Formula, Case, Theory, Remark, Migration barrier over 10 Å from the lowest-energy site [eV]
interstitial Ca in amorphous Ga₂O₃, "q = +2, mean over supercells", r²SCAN, not checked against measurements; a learned potential made the glass; a lower path may be missing, 3.36
extra molybdenum atom in amorphous SiOₓ where x = 1.75, "q = +1, mean over supercells", DD-PBE0 on r²SCAN geometries, not checked against measurements; the glass is a bond-switching model, 0.99
an extra Sr atom in amorphous Si2N2O, "charge 0, mean over cells", DD-PBE0 on r²SCAN geometries, "not checked against measurements; a learned potential made the glass; the guest binds to a flaw of the glass in some cells; a lower path may be missing; the glass settles at the lowest site, which raises the barrier", 4.24
an extra Ir atom in amorphous La2Si2O7, "charge +1, mean over cells", PBEsol on r²SCAN geometries, not checked against measurements; a learned potential made the glass; a lower path may be missing, 2.76
one Ge interstitial in porous carbon-doped oxide (SiCOH) with a methyl-to-Si ratio of 2/3, "q = 0, mean over supercells", HSE06 on r²SCAN geometries, not checked against measurements; the glass is a bond-switching model, 2.86
interstitial Nb in amorphous InGaZnO₄, "q = +5, mean over supercells", r²SCAN+rVV10 on r²SCAN geometries, not checked against measurements; a learned potential made the glass; a saddle is unconfirmed; a lower path may be missing, 5.02
an extra Ni atom in amorphous As2Se3, "charge 0, mean over cells", DD-PBE0 on r²SCAN geometries, not checked against measurements; a learned potential made the glass; the guest binds to a flaw of the glass in some cells, 1.26
interstitial Co in amorphous HfAl₂O₅, "q = +2, mean over supercells", HSE06 on r²SCAN geometries, not checked against measurements; a learned potential made the glass; a lower path may be missing, 2.15
interstitial Cr in amorphous Si₃N₄, "q = 0, mean over supercells", r²SCAN, "not checked against measurements; a learned potential made the glass; the guest binds to a flaw of the glass in some cells; the glass settles at the lowest site, which raises the barrier; a lower path may be missing", 3.89
an extra Mo atom in amorphous Na2Si2O5, "charge +2, mean over cells", DD-PBE0 on r²SCAN geometries, not checked against measurements; a learned potential made the glass; a lower path may be missing, 2.35
an extra Ni atom in amorphous ZrSiO4, "charge 0, mean over cells", DD-PBE0 on r²SCAN geometries, not checked against measurements; a learned potential made the glass; an electronic state is unsure, 1.89
interstitial Ir in amorphous Y₂O₃, "q = 0, mean over supercells", DD-PBE0 on r²SCAN geometries, not checked against measurements; a learned potential made the glass, 3.14
interstitial Ru in amorphous GeSe, "q = 0, mean over supercells", HSE06 on r²SCAN geometries, not checked against measurements; a learned potential made the glass; a saddle is unconfirmed, 2.96
added Ag atom in a-SiCN:H (H content 21 at.%), "q = +1, mean over supercells", r²SCAN+rVV10 on r²SCAN geometries, not checked against measurements; the glass is a bond-switching model; the guest binds to a flaw of the glass in some cells, 1.73
an extra Rh atom in amorphous Na2Si2O5, "charge 0, mean over cells", HSE06 on r²SCAN geometries, not checked against measurements; a learned potential made the glass, 1.56
interstitial Ir in amorphous AlN, "q = 0, mean over supercells", DD-PBE0 on r²SCAN geometries, not checked against measurements; a learned potential made the glass; a lower path may be missing, 3.73
interstitial Mo in amorphous La₂O₃, "q = +1, mean over supercells", PBEsol on r²SCAN geometries, not checked against measurements; a learned potential made the glass; a saddle is unconfirmed; a lower path may be missing, 2.77
interstitial Ru in amorphous Y₂Si₂O₇, "q = +2, mean over supercells", PBEsol on r²SCAN geometries, not checked against measurements; a learned potential made the glass; a lower path may be missing, 2.63
interstitial Rh in amorphous Ta₂O₅, "q = +2, mean over supercells", HSE06 on r²SCAN geometries, not checked against measurements; a learned potential made the glass, 1.82